Computed values

DD-r²SCANH with spin-orbit coupling gives tetragonal SrSnO₃ a calculated electronic band gap of 4.72 eV. In experiments on SrSnO3 (Pnma), the band gap is 4.16 eV. r²SCAN+rVV10 gives KBeAs in P63/mmc an εs of 8.8. DFT-PBEsol predicts that RbRhAs in P4/nmm has an intrinsic resistivity at 300 K of 36.3 uOhm cm. r²SCAN+rVV10 predicts that BiSb3O6 in R-3m has a ρ of 6.53 g/cm^3, a decomposition energy (negative if stable) of 26 meV per atom and a cohesive energy per atom of 4.22 eV per atom.